Computed values

Within DFT-PBEsol, a neutral Ni vacancy (next to 2 Ag and 10 Ni) in Ni7Ag (Fm-3m) (32-atom cell) is found to have a density of states N(E) averaged over approximately EF ± 0.4 eV of 1.541 states/eV per atom, a DOS spin polarization near EF of -58.22 %, a net spin magnetic moment per cell of 14.87 μB and a highest spin magnetic moment among all atomic sites of 0.630 μB.
Nb3 O2 S2 (Pm) was studied in DFT-PBE, where its E_form equals -1.51 eV/atom.
Within DFT-PBE, a neutral F interstitial in Sb2AsNF (C2/m) (30-atom cell) is found to have a maximum host-atom displacement of 0.930 angstrom.
Within DFT-r2SCAN, Sn3Ge3SeS2Te3 (Cm) is found to have a volume of 27.5 Å³/atom.